DFT results

[HSE06] regular In-O bond near the boundary between an amorphous SiO2 layer and its amorphous InGaZnO4 underlayer (model 2), 0.4 Å into the amorphous SiO2 from interface 1, total charge 0, reaction: among the atoms of In-O + H2, a step that breaks H-H and forms In-H and O-H (remark: one path at one site in one model; not checked against measurements): EIS − E(site⁰) − E(H2, gas) = 0.19 eV, final-state energy relative to the isolated neutral site and gas-phase H2 = 1.44 eV
[r2SCAN+rVV10] O-vacancy defect near the interface of an amorphous HfO2 film on amorphous InGaZnO4, 1.5 Å into the amorphous HfO2 from interface 2, total charge 0, reaction: the O vacancy + H2 → 2 H on its cations (remark: one path at one site in one model; the reactants have a lower arrangement; not checked against measurements): EIS − E(site⁰) − E(H2, gas) = 0.58 eV
[r2SCAN+rVV10] host Ga-O bond close to the interface of an amorphous Al2O3 film on amorphous In3GaZn2O8, 0.4 Å into the amorphous Al2O3 from interface 1, total charge 0, reaction: Ga-O + H2 → Ga-H + H-O (remark: one path at one site in one model; not checked against measurements): EIS − E(site⁰) − E(H2, gas) = 0.16 eV, transition-state energy relative to the isolated neutral site and gas-phase H2 = 1.59 eV, final-state energy relative to the isolated neutral site and gas-phase H2 = 1.42 eV